DFT results

compound; space group; case; theory; remark; result
pair of neutral Zn and Ta atoms in vacuum; -; state: lowest found, energy reference: free atoms; scalar-relativistic LDA; not checked against measurements; "interatomic potential at 0.35 Å 7703.7 eV; interatomic potential at 0.4 Å 5185.7 eV; interatomic potential at 0.45 Å 3619.6 eV; interatomic potential at 0.5 Å 2595.4 eV; interatomic potential at 0.6 Å 1384.3 eV; interatomic potential at 0.7 Å 750.8 eV"
Al(EtCp)Cl2 adsorbed on Al/Ir-terminated IrAl(110); -; -; rev-vdW-DF2; this method missed its lab check; "adsorption energy E_ads (negative = bound) -3.17 eV; energy of formation from Al(s), CH4(g), HCl(g) and H2(g) 1.55 eV"
dissociation of SiH2I* into SiHI* and H* on Si-terminated hexagonal MoSi2(10-11); -; -; r2SCAN+rVV10//rev-vdW-DF2; "not checked against measurements; the surface itself rearranges"; reaction energy at infinite separation of the adsorbed species -0.58 eV
a-HfSiO4; -; reaction Hf-O + H2 → Hf-H + H-O of one molecule with one Hf-O bond, for one 2.1 Å Hf–O bond chosen for its low-energy transition state, attacked Hf coordinated by 5 O, leaving O by 3 Hf, Hf–O–Hf angles 97° and 108° to that bond; r2SCAN+rVV10; a learned potential made the glass; ZPE(pre-reaction complex) − ZPE(free molecule) − ZPE(empty glass) 0.12 eV
gaseous Ti(iPr)(OMe)3; -; name: isopropyltrimethoxotitanium; r2SCAN-D4//ωB97X-D3(BJ); not checked against measurements; "ionization energy without geometry relaxation 7.76 eV; adiabatic IE 6.99 eV; electron affinity (adiabatic) -0.01 eV; vertical detachment energy (VDE) of the anion 0.67 eV"
In at the coincidence interface of Cu(111) with N-terminated TiN(111); -; one solute atom per 0.66 nm², matched at 4:3 surface cells, rotated by 30°, TiN strained by -2.4% and -2.4%; DFT (PBEsol); "not checked against measurements; an idealized interface, with no sites tried inside the TiN"; solute binding energy at the most stable site relative to a substitutional site in bulk Cu, negative if bound -0.03 eV
gas-phase reaction Pt(acac)2 → Pt(acac) + acac; -; acac: acetylacetonato; a collision-limit estimate on CCSD(T)//PBE0-D3(BJ); not checked against measurements; "upper-bound log10 k(p→∞) at 200 °C, with k in s⁻¹ -29.3; upper-bound log10 k(p→∞) at 300 °C, with k in s⁻¹ -20.3; upper-bound log10 k(p→∞) at 400 °C, with k in s⁻¹ -13.9"
single Ir adatom on Mo(110)-(2×1)-O with 0.5 ML of O in threefold hollow sites; -; -; transition-state theory on r2SCAN+rVV10; "this method missed its lab check on barriers; the adatom is metastable, as it's lower once it enters or rearranges the surface"; "single-path hopping rate in the most favorable direction at 25 °C 1.3e-06 s⁻¹; single-path hopping rate in the most favorable direction at 100 °C 0.0061 s⁻¹; single-path hopping rate in the most favorable direction at 250 °C 91 s⁻¹; single-path hopping rate in the most favorable direction at 400 °C 19000 s⁻¹"
Si–Br bond-breaking reaction in water between HF and the Si(SiH3)3–Br cluster model of halogen-etched Si; -; 2 additional explicit water molecules, 1 M etchant, associative mechanism; r2SCAN-D4/SMD//B3LYP-D4; this method missed its lab check; "ΔG of the reactant complex vs. separated reactants (25 °C) 30.0 kJ mol⁻¹; first transition-state free energy with respect to infinitely separated reactants (silicon–fluorine bond formation and hydrogen transfer, 25 °C) 30.4 kJ mol⁻¹; G_rel of the intermediate (adduct, 25 °C, separated reactants as reference) 15.4 kJ mol⁻¹; free energy of the second transition state (Si–Br bond breaking and hydrogen transfer) with respect to the isolated reactants at 25 °C 45.9 kJ mol⁻¹; relative Gibbs energy of the post-reaction complex (25 °C, separated reactants as zero) 1.6 kJ mol⁻¹"
β-Si3N4(0001) terminated with 6.0 NH2/nm² and 6.0 NH/nm²; -; etch step (*N)2(*NH)Si(NH2) + HI(g) → (*N)2(*NH)SiI + NH3(g) (HI replacing NH2), surface area of 1.50 nm² per cell; transition-state theory on r2SCAN+rVV10; "this method missed its lab check on barriers; a higher saddle may lie on the way; the saddle covers only a later part of the step; the saddle may be that of another motion"; "log10(rate/s⁻¹) per free site, from the gas at 1 Torr and 25 °C -11.2; log10(rate/s⁻¹) per free site, from the gas at 1 Torr and 250 °C -5.0; log10(rate/s⁻¹) per free site, from the gas at 1 Torr and 600 °C -1.7; log10 of the rate constant of crossing the barrier in s⁻¹ from the start of the path, 25 °C -19.0; log10 of the rate constant of crossing the barrier in s⁻¹ from the start of the path, 250 °C -4.9; log10 of the rate constant of crossing the barrier in s⁻¹ from the start of the path, 600 °C 2.7"
the gas-phase dissociative ionization e⁻ + RuMe(CO) → Ru(CO)⁺ + CH3 + 2 e⁻; -; -; B2GP-PLYP-D3(BJ)//ωB97X-D3(BJ); not checked against measurements; Eth (thermochemical, 0 K) 10.00 eV
HF adsorbed on hydroxylated tetragonal SrTiO3(001), SrO-terminated, with 3.3 OH bridging two Sr and 3.3 lattice OH per nm²; -; coverage 0.83 per nm², reacted: split into F (on Sr) and H (on O), 1 F-H bond opened; rev-vdW-DF2//r2SCAN+rVV10; "not checked against measurements; the real surface's reconstruction is left out; the surface is metastable, as it has a lower form"; reactive chemisorption energy, gas-phase reference (negative = exothermic) -1.74 eV
clean (-111)-oriented monoclinic HfO2 surface; -; "surface O atom (bonded to 2 Hf, and to Si of the adsorbate; 0.2 Å above the adsorbate-free surface's top heavy atom) beside reacted Si2Cl6 (split into Cl4Si2 (on Hf and O) and 2 × Cl (on Hf)), coverage 0.76 × 10¹⁴ cm⁻²"; r2SCAN+rVV10; other products may be lower; "shortest O–Hf bond length 2.21 Å; maximum O–Hf bond length 2.28 Å; length of the O-Si bond to the adsorbed species 1.61 Å"
BeO; P63mc, No. 186; (0001) ESF; r2SCAN meta-GGA; -; "dilatation normal to the fault plane 0.02 Å; potential energy offset for electrons across the fault, cation-face side minus anion-face side -0.401 eV"
(2,4-dimethylpentadienyl)(ethylcyclopentadienyl)ruthenium adsorbed on α-cristobalite SiO2(101) with 4.9 single silanols per nm²; -; intact molecule, surface coverage 0.61 nm^-2; r2SCAN+rVV10; -; "net Bader charge of the adsorbate 0.08 e; adsorption-induced change in vacuum level, ΔE_vac -0.70 eV"
a-InGaZnO4 (6.9 OH/nm²); -; "Ta atom (in Cl3HOTa; bonded to O and 3 Cl, and to 2 O of the surface) of the adsorbed product of the step O-TaCl4* + H2O → O-TaCl3(OH)* + HCl (earlier: TaCl5 binds at O-H and loses Cl as HCl), coverage 0.86 × 10¹⁴ cm⁻²"; r2SCAN on r2SCAN+rVV10 geometries; "one small patch, and a learned potential made the glass; the surface is metastable, as it has a lower form; the product may have lower forms"; initial-state Bader charge of Ta (no core hole) 2.77 e